DFT results

- HfSnO4 in #65: DFT (r2SCAN) elastic constant C11 427 GPa, elastic constant C12 16.9 GPa, elastic constant C13 169 GPa, elastic constant C22 460 GPa, elastic constant C23 129 GPa, elastic constant C33 459 GPa
- MgZn2O3 in #9: DFT (r2SCAN) elastic constant C44 37.7 GPa, elastic constant C55 38.2 GPa, elastic constant C66 55.2 GPa, elastic constant C15 23.9 GPa, elastic constant C25 -24.8 GPa, elastic constant C35 -0.8 GPa